{"compound": "(-111) surface of monoclinic HfO2, originally clean, then F-substituted (O replaced by 2 F, 0.8 per nm²)", "system": "recoil ejection of HfF from the surface, outward-normal kick to the whole HfF group incl. shared ligands, 5 Hf-O, 1 Hf-F and 1 F-Hf bonds to the surface, Hf 1.23 Å below the highest atom, 1.31 nm² cell, 0 K, one trajectory, 19.28 eV recoil, departing fragment = kicked atoms plus ligands that stayed on them, minus any that broke away", "method": "r²SCAN molecular dynamics", "remark": "may be off, as the trajectory didn't conserve energy well", "vertical rise of the escaping fragment at 13.57 fs [Å]": 0.58, "vertical rise of the escaping fragment at 24.88 fs [Å]": 1.01, "vertical rise of the escaping fragment at 39.9 fs [Å]": 1.53, "vertical rise of the escaping fragment at 56.87 fs [Å]": 2.02, "vertical rise of the escaping fragment at 79.72 fs [Å]": 2.53, "vertical rise of the escaping fragment at 109.13 fs [Å]": 3.01}
{"compound": "OH-terminated α-cristobalite SiO2(101) with 4.9 single Si-OH groups per nm²", "system": "band of the Si-O stretch of OH bonded to Si (mixed with the bend of OH bonded to Si; motion of the slab's own bonds; the lower in wavenumber of 2 such; one mode per cell) at the reacting site after the step O-SiMe3* + SiH2Cl2 → O-SiH2Cl* + SiMe3Cl (earlier: SiMe3(NMe2) binds at O-H and loses NMe2 as HNMe2), slab model with a cell area of 1.6 nm²", "method": "r²SCAN+rVV10", "remark": "the product may have lower forms", "average length of the stretching bonds [Å]": 1.628, "axial component of the bond's Cartesian interatomic force constant [eV/Å²]": 26.5, "weight of the assigned motion in the band [%]": 39}
{"compound": "SiH4* dissociation to SiH3* + H* on F/Rh(111) with 11.9 F atoms/nm²", "system": "periodic surface cell of 1.01 square nanometres", "method": "rev-vdW-DF2", "length of the breaking Si-H bond in the transition state [Å]": 2.08, "imaginary frequency of the transition state (magnitude, rigid slab) [cm-1]": 305, "net Bader charge of the adsorbate at the transition state [e]": 0.72, "zero-point energy correction to the forward activation energy [eV]": -0.04}
{"compound": "individual bismuth atom adsorbed on Si(111) whose outermost atoms are each terminated by one fluorine atom", "method": "transition-state theory on r²SCAN+rVV10", "remark": "this method missed its lab check on barriers; the search for paths was incomplete; the adatom is metastable, as it's lower once it enters or rearranges the surface; an idealized termination; the prefactor is assumed, and may be tenfold off; only a scale, as the barrier is under 3 kT", "hopping rate per path in the easiest direction at 25 °C [s⁻¹]": 4.2e+12, "hopping rate per path in the easiest direction at 100 °C [s⁻¹]": 5.7e+12, "hopping rate per path in the easiest direction at 250 °C [s⁻¹]": 8.7e+12, "hopping rate per path in the easiest direction at 400 °C [s⁻¹]": 1.2e+13}
{"compound": "Al8SbAs7", "space_group": "#216", "system": "interstitial O (O_i), chemically ordered alloy", "method": "DD-RSH-CAM", "remark": "this charge state isn't settled", "shortest O–Al separation, defect charge +2 [Å]": 1.81}
{"compound": "pristine β-Si3N4(0001)", "system": "F atom (in CHF; bonded to C) of reacted CHF3 (split into CHF (on N) and 2 × F (on Si)), coverage = 0.67/nm2", "method": "r²SCAN on r²SCAN+rVV10 geometries", "remark": "the surface is metastable, as it has a lower form; other products may be lower; less sure, as electrons probably drifted into a level that the hole pulls down", "Q_Bader of F (final state, incl. core-hole charge) [e]": 0.06, "Bader electrons gained by the adsorbate upon core-hole creation (overestimates the charge transfer)": 0.47}